Q: What does r2SCAN+rVV10 give for a lone tungsten (W) atom on free-standing monolayer hexagonal BN with a single B vacancy whose 3 surrounding atoms are O-substituted (at the transition state for passing through) (remark: the top is a crossing of two electronic states)?
A: The nearest-neighbor W–N distance is 2.30 Å and the distortion energy of the sheet is 8.20 eV.

Task: estimate the ωB97X-D3(BJ) result for gaseous W(NtBu)(NMe2)2⁺ (doublet, cation of: (tert-butylimido)bis(dimethylamido)tungsten).
Answer: distance from the W centre to the nearest ligand N atom 1.702 Å, longest W–N distance from the central atom to a ligand 1.919 Å, N-W-N bond angle (min.) 112 ° and largest nitrogen–tungsten–nitrogen bond angle 136 °

Task: estimate the PBE0-D3(BJ) result for gaseous W(NEt2)6.
Answer: closest W-N separation between the central atom and its ligands 2.031 Å, max. W-N bond length (central atom to ligand) 2.047 Å, central W atomic charge from intrinsic atomic orbitals 1.62 e and QTAIM atomic charge q(W) at the central atom 2.73 e